Calculated properties

r2SCAN run on Au2 N1 Ni6 S1 (R-3m, rhombohedral) finished: principal EFG component Vzz at the Ni site = 6.03 ×10²¹ V/m², EFG asymmetry parameter η at the Ni site = 0.34, magnitude of the Ni quadrupole coupling constant = 23.6 MHz, maximum nickel nuclear quadrupole resonance (NQR) frequency = 12.0 MHz, principal EFG component Vzz at the N site = 1.50 ×10²¹ V/m², EFG asymmetry parameter η at the N site = 0.00
r2SCAN shifted to the HSE06 gap run on Rb4AgCu3F12 (I4/mmm) finished: computed onset energy in excess of the band gap Eg = 0.06 eV, photon energy hν at the 10 per micron onset of direct absorption = 0.59 eV, direct absorption coefficient at 589 nm = 13 per μm, ideal solar conversion efficiency of a 0.5 micron thick PV cell without phonon-assisted absorption = 12.7 %